{"formula": "SiH2I on Ni/Si-terminated NiSi(111) with preadsorbed Cp (1.9 nm⁻²)", "case": "surface cell area 1.54 nm²", "xc": "rev-vdW-DF2", "shortest bond from adsorbate Si to surface Si [Å]": 2.35, "Si-H bond length within the adsorbate [Å]": 1.50, "Si-I bond length within the adsorbate [Å]": 2.51}